crystal, system, theory, remark, BE(Al 2p3/2) relative to E_vac of the surface prior to adsorption (single-line experimental calibration) [eV]
"hydroxylated α-Al2O3(0001) (5.1 terminal OH/nm², 5.1 bridging OH/nm²)", "surface Al atom (bonded to 4 O, and to Br of the adsorbate; 1.6 Å below the adsorbate-free surface's top heavy atom) beside reacted HBr (split into Br (on Al) and H (on O)), surface coverage 0.73 nm⁻²", HSE06 ΔSCF on r2SCAN+rVV10 geometries, "its lab check passed, but had no case like this; its calibration, in a metal, may not carry over; other products may be lower", 80.33